Computed values

- Ga3AlN2P2 (R3m), (11-20) surface, 5.3 Å film: r²SCAN+SOC VBM depth below vacuum 5.40 eV
- WTiC2 (Pmm2), Ta substituting for Ti, 1 in 8: DFT (LDA) (remark: doubtful: it includes the strain energy of another functional's geometry) energy of substitution -0.23 eV
- tetragonal NpSi3 (P4/mmm): GAM DOS within ~0.4 eV of EF 1.073 states/eV per atom, largest on-site spin moment 2.990 μB
- hexagonal Y10In3Te3 (P-62m), neutral Te vacancy, 32-atom cell: hybrid DFT (HSE06) DOS within ~0.4 eV of EF 0.606 states/eV per atom
- pyroxene-type BiGaO3(0 0 1) slab, 5.0 Å film: DFT (r2SCAN) E_vac − E_CBM 2.57 eV
- tetragonal VPt8 (I4/mmm), substitutional Li on the Pt site (next to 10 Pt and 2 V), 1 in 24: DFT (r2SCAN) DOS within ~0.4 eV of EF 0.852 states/eV per atom
- monoclinic Sc3Bi2Se (C2/m), substitutional Pb on the Bi site (site 2 of 3), 1 in 12: r²SCAN+SOC DOS within ~0.4 eV of EF 0.429 states/eV per atom
- monoclinic Mg3Sc2SiO8 (Cm): MACE-MPA-0+D3(BJ) (machine-learned potential) compression modulus 159 GPa